We ran rev-vdW-DF2 on 2L GaSe (parallel, AbbA BccB → AbbA CaaC midpoint) (stacking listed bottom to top, anions in uppercase, under an out-of-plane electric field D/ε0, positive pointing up, fixed atomic positions) (remark: not checked against measurements) and found that its energy relative to AbbA BccB stacking at 2 V/nm is 14.00 meV per unit cell. When 2L GaS (parallel, AbbA BccB → AbbA CaaC midpoint) (stacking listed bottom to top, anions in uppercase, under an out-of-plane electric field D/ε0, positive pointing up, fixed atomic positions) is calculated with r2SCAN+rVV10 (remark: not checked against measurements), the energy relative to AbbA BccB stacking at 2 V/nm is 13.08 meV per unit cell.